Calculated properties

Calculations on the (100) surface of orthorhombic InGa2PAs2 in Imm2 (slab thickness = 8.1 Å) with DFT (PBE) yield an E_vac − E_VBM of 4.9 eV.
Calculations on the (11-20) surface of rhombohedral aluminium carbide (slab thickness = 6.7 Å) with BLYP yield an E_vac − E_VBM of 4.3 eV.
With r2SCAN+D4, we obtain for a sheet of InAlS3 in Cm (3 layers) (remark: doubtful) an E_vac − E_VBM of 6.8 eV.
Calculations on the (11-20) surface of rhombohedral AgBiPI in R3m (slab thickness = 4.1 Å) with hybrid DFT (HSE06) yield an E_vac − E_VBM of 5.0 eV.
Calculations on the (0001) surface of β-silicon nitride (slab thickness = 5.9 Å) with revPBE yield an E_vac − E_VBM of 5.8 eV.
With DFT (PBEsol), we obtain for the (11-20) surface of trigonal Mg2STe in P3m1 (slab thickness = 4.3 Å) an E_vac − E_VBM of 5.8 eV.
With HSE06@PBE, we obtain for the (0001) surface of α-gallium(III) oxide in R-3c (slab thickness = 9.1 Å) an E_vac − E_VBM of 8.2 eV.
With DFT (PBEsol), we obtain for an atomically thin sheet of Hf2S3Se an E_vac − E_VBM of 5.9 eV.
With hybrid DFT (HSE06), we obtain for a sheet of PbCdI4 in P2/m (2 layers) an E_vac − E_VBM of 6.7 eV.
Calculations on the (10-10) surface of wurtzite zinc(II) selenide (slab thickness = 14.0 Å) with DFT (PBEsol) yield an E_vac − E_VBM of 5.7 eV. Experiment gives ZnSe (F-43m) an ionisation energy of 6.7 eV (approximate value).
With LAK, we obtain for an atomically thin sheet of bismuth tribromide an E_vac − E_VBM of 7.5 eV.
Calculations on a neutral Se vacancy (3-fold site) in a sheet of Sb4SSe2Te3 (20-atom cell) with PBE+D3(BJ) (remark: doubtful) yield an E_vac − E_VBM of 4.3 eV.
With DFT (r2SCAN), we obtain for the (001) surface of InGaAlN3 in P21 (14.7 Å film) an E_vac − E_VBM of 6.3 eV.
With HSE06@PBE, we obtain for the (100) surface of θ-aluminum oxide (slab thickness = 17.4 Å) an E_vac − E_VBM of 8.2 eV.
With DFT (PBE), we obtain for the (110) surface of half-Heusler titanium cobalt antimonide (slab thickness = 10.4 Å) an E_vac − E_VBM of 4.3 eV.
Calculations on an atomically thin sheet of trigonal HfZr3Se8 in P-3m1 (2-layer stack) with HSE06@PBE yield an E_vac − E_VBM of 5.9 eV.
Calculations on the (11-20) surface of trigonal K2PtSi2 in P-3m1 (slab thickness = 11.5 Å) with hybrid DFT (HSE06) yield an E_vac − E_VBM of 3.5 eV.
Calculations on an atomically thin sheet of theophrastite (H2NiO2) (2-layer stack) with DFT (LDA) yield an E_vac − E_VBM of 2.0 eV.
With r2SCAN+rVV10, we obtain for an atomically thin sheet of beta-indium monoselenide (2-layer stack) an E_vac − E_VBM of 5.9 eV.
With DFT (r2SCAN), we obtain for the (010) surface of YSc3InN5 in Imm2 (6.9 Å film) an E_vac − E_VBM of 3.8 eV.
Calculations on a (111) surface slab of calcium fluoride (thickness ~9 Å, Cl replacing the outermost F atoms) with DFT (r2SCAN) yield an E_vac − E_VBM of 9.0 eV.
With DFT (PBEsol), we obtain for the (11-20) surface of hexagonal InScSe3 in P6_3/mmc (slab thickness = 4.3 Å) an E_vac − E_VBM of 5.7 eV.
With revPBE+D3(BJ), we obtain for a sheet of BiSbTe3 in R3m (3 layers) (remark: doubtful) an E_vac − E_VBM of 4.6 eV.
With PW91, we obtain for the (100) surface of SrZrO3 in Pnma (8.7 Å film) an E_vac − E_VBM of 5.6 eV.
With DFT (r2SCAN), we obtain for the (100) surface of tetragonal zirconium dioxide in P4_2/nmc (slab thickness = 7.2 Å) an E_vac − E_VBM of 6.1 eV.
Calculations on an atomically thin sheet of monoclinic YLuCl6 in C2 (1-layer) with r2SCAN+D3(BJ)-ATM yield an E_vac − E_VBM of 8.7 eV.
With DFT (r2SCAN), we obtain for the (10-10) surface of In6SbAs2P3 in P31m (19.5 Å film) an E_vac − E_VBM of 5.0 eV.
Calculations on an atomically thin sheet of Bi4SeTe5 with DFT (PBEsol) yield an E_vac − E_VBM of 5.4 eV.
With HSE06@PBE, we obtain for the (010) surface of GaAlSb2 in Cm (6.6 Å film) an E_vac − E_VBM of 5.0 eV.
Calculations on the (11-20) surface of trigonal BaTlSiH in P3m1 (slab thickness = 11.3 Å) with DFT (LDA) yield an E_vac − E_VBM of 3.9 eV.
With DFT (LDA), we obtain for a sheet of MoSeTe in P-3m1 (1 layer) (remark: doubtful) an E_vac − E_VBM of 5.0 eV.
Calculations on the (101) surface of GeCu2O4 in I-42m (4.1 Å film) with BLYP yield an E_vac − E_VBM of 6.9 eV.